Task: estimate the DFT (PBE) result for GaAl6BP8 (P-42m).
Answer: mean electron mass 0.23 m_e

Q: What does GLLB-SC give for palladium(II) bromide (C2/c, No. 15) ([001], [010] shear strain component = +2.4%)?
A: The mean electron mass is 0.60 m_e.

Task: estimate the DFT (PBEsol) result for Ga4Se7Sn (Pc, No. 7) (+1% [001] uniaxial strain).
Answer: mean electron mass 0.25 m_e

Q: What does vdW-DF2 give for BiO8Sc2Ta (I-4, No. 82)?
A: The mean electron mass is 1.57 m_e.

Task: estimate the DFT (PBEsol) result for ordered Sc0.5In0.5N (R-3m, No. 166).
Answer: mean electron mass 0.70 m_e

Task: estimate the GFN1-xTB (tight binding) result for ordered MoS1.75Se0.25 (P3m1, No. 156) (at 3 GPa) (remark: doubtful: it relaxed to a cell whose proportions differ from the given one's by over 8%).
Answer: mean electron mass 0.84 m_e

Task: estimate the DFT (PBE) result for BiCa2O6Ta (Pmm2, No. 25).
Answer: mean electron mass 2.46 m_e

Task: estimate the LAK result for Ge8SSe7 (Pm) (-1.5% biaxial strain in the (001) plane).
Answer: mean electron mass 0.25 m_e